DFT results

According to rSCAN, SrFe2P4O14 (space group P-1) (ε_biax = -3% in the (001) plane) (remark: not the ground state; doubtful) has a me* of 7.76 m_0. At the DFT (r2SCAN) level, InF3 (space group Pm-3m) (fixed ScF3 cell) shows a calculated minimum direct band gap of 6.168 eV. As measured, unstrained InF3 (R-3c) has a band gap of 8.2 eV. According to PET-OMAD-S (machine-learned potential), HfTi3O8 (space group C222) has a mean atomic volume of 11.9 A^3/atom. At the DFT (PBE) level, a sheet of HfSnSe4 (+1% uniaxial strain along a shortest lattice vector) shows a WF of 5.94 eV. At the DFT (PBE) level, Mg3SeTe2 (space group P-6m2) shows a formation energy of -0.86 eV/atom. According to DFT-LDA, Al2InGaSe6 (space group R3) has a ρ_calc of 5.555 g/cm^3, a mean nearest-neighbor separation of 2.524 Å, a unit-cell edge length a of 6.495 Å, a lattice parameter c of 17.49 Å and a mean first-shell distance ⟨R⟩ for the Se site of 2.570 Å. At the r²SCAN+rVV10 level, AlSb2PTe5 (space group P-3m1) (P-3m1 configuration, 0% heteroatomic pairs) (remark: doubtful: it includes the strain energy of another functional's geometry) shows an E − E(P3m1 ordering) of -0.101 meV per atom. At the WC level, a 2D slab of BiSbTe3 (in-plane εxx = εyy = +3%) shows an electron affinity of 4.66 eV. At the DFT (PBEsol) level, AgTaO3 (space group R-3c) (+1.5% [0001] uniaxial strain, lateral dimensions fixed) shows a reciprocal of the direction-averaged inverse hole effective mass of 1.580 m_0, an E_strain of 2.014 meV per atom and a uniaxial tensile stress (negative in compression) of 4.042 GPa. At the TPSS level, TiTaC2 (space group C2/m) (+0.75% uniaxial strain parallel to [001]) shows a D(E) averaged from about 0.2 eV below to about 0.2 eV above EF of 0.291 states/eV per atom. According to SCAN, HfNbWC3 (space group P3m1) has a D(E) averaged from about 0.2 eV below to about 0.2 eV above EF of 0.338 states/eV per atom. At the AM05 level, antifluorite Mg2Ge shows a mean atomic volume of 21.9 A^3/atom.